Simulation summary

We ran r2SCAN on Sm3ZrSb5 [P63/mcm] and found that its atomic volume is 27.1 A^3/atom.